Simulation summary

Compound & System & Functional & Remark & Average ICOHP of the Br-Si bonds for added Br coordinated to 1 Si [eV] & Mean ICOBI per Br–Si bond, added Br with 1 Si neighbours \\
\hline
a rearranged form of amorphous Si3N4 with NH2 and NH, after replacing 3.4 NH2 per nm² by Br & 1.16 nm² cell & r2SCAN+rVV10 & a rebuilt layer, which a real surface needn't reach; from a provisional projection; one patch of a glass that a learned potential made & -6.32 & 0.83 \\